[HSE06] alpha-Al2O3 (space group R-3c), fluorine–fluorine complex (F_O–F_O), charge -1, spin 1/2, about C1 symmetry, nucleus: O with 4 Al at 1.84 to 2.07 Å, 2.98 Å from the atom with the most spin (remark: this charge is never the stable one): net p-electron spin within the atom's projector augmented-wave sphere = 0.038 electrons
[HSE06] wurtzite GaN (space group P63mc), P on N's site next to interstitial N, charge 0, spin 1/2, about Cs symmetry, nucleus: N with 1 P at 1.61 Å and 3 Ga at 1.89 to 2.18 Å, part of the defect, 1.61 Å from the atom with the most spin: net p-electron spin within the atom's projector augmented-wave sphere = 0.108 electrons